When Y₂AlN₃ in P3̄m1 is calculated with GGA-PBE, the C33 is 363.0 GPa and the C44 is 98.32 GPa.